| formula | case | functional | remark | Arrhenius activation energy for molecular desorption (250 °C) [eV] | log10 of the prefactor of molecular desorption in s⁻¹ at 250 °C | common logarithm of k_des in s⁻¹ for the molecularly adsorbed species leaving intact at 150 °C | common logarithm of k_des in s⁻¹ for the molecularly adsorbed species leaving intact at 250 °C | common logarithm of k_des in s⁻¹ for the molecularly adsorbed species leaving intact at 350 °C |
|---|---|---|---|---|---|---|---|---|
| methylated a-SiO2 (SiOCH model) with 2.8 Si-CH3 and 1.4 OH per nm² | Mo(CO)6 adsorbed, 1.45 nm² supercell | transition-state theory on r²SCAN+rVV10 | not checked against measurements; one patch of a glass that a learned potential made; the slab may have a lower form | 0.49 | 16.9 | 11.0 | 12.1 | 12.9 |